- Hg2ZnSTe2 (space group P3m1), (11-20) surface, 6.5 Å film: TASK ionization energy 5.44 eV
- Co$_{2}$CuSrF$_{8}$ (space group Cmmm, No. 65), (010) face, thickness t = 3.6 Å: HISS ionization energy 7.37 eV
- PdSe$_{6}$I$_{2}$, ultrathin sheet: SOGGA ionization energy 5.43 eV
- Cs2TiF6 (space group Fm-3m), (110) surface, 6.4 Å film: HISS+SOC ionization energy 10.53 eV
- NaBeP (space group P63/mmc), (11-20) surface, 9.2 Å film: PBEsol ionization energy 4.72 eV
- Ca$_{5}$SrS$_{6}$ (space group C2/m, No. 12), (010) face, thickness t = 12.1 Å: vdW-DF3-opt1 ionization energy 4.68 eV
- HgMnK$_{2}$Cl$_{6}$ (space group P$\bar{1}$, No. 2), (110) face, thickness t = 14.4 Å: r2SCAN (remark: not the ground state) ionization energy 6.57 eV
- Ga$_{6}$P$_{5}$As (space group P31m, No. 157), (10$\bar{1}$0) face, thickness t = 17.4 Å: PBEsol+D3(BJ) ionization energy 5.20 eV
- Ag$_{2}$CaGeS$_{4}$ (space group I222, No. 23), (100) face, thickness t = 16.9 Å: rev-vdW-DF2 ionization energy 5.37 eV
- NiSr$_{2}$O$_{3}$Cl, (100)-oriented slab, t ≈ 8 Å, outermost Ni atoms replaced with V: PBEsol ionization energy 3.38 eV
- K2TlVSe4 (space group I-42m), (001) surface, 11.4 Å film: BEEF-vdW ionization energy 5.55 eV
- tetragonal WO3 (space group P4/ncc), (101) surface, 6.6 Å film: HSE06 ionization energy 9.61 eV
- Al$_{2}$InNP$_{2}$ (space group I$\bar{4}$m2, No. 119), (100) face, thickness t = 7.5 Å: HSE06 ionization energy 5.22 eV
- NiAs-type magnesium telluride (space group P6$_{3}$/mmc, No. 194), (11$\bar{2}$0) face, thickness t = 6.3 Å: HSE12s ionization energy 5.92 eV
- potassium niobium oxide (KNbO$_{3}$) (space group R$\bar{3}$, No. 148), (10$\bar{1}$1) face, thickness t = 9.1 Å: r2SCAN ionization energy 6.14 eV
- ordered Hg$_{0.5}$Zn$_{0.5}$S, (110)-oriented slab, ~8 Å thick, indexed on the ordered crystal's axes, outermost S replaced by Te: N12-SX ionization energy 5.66 eV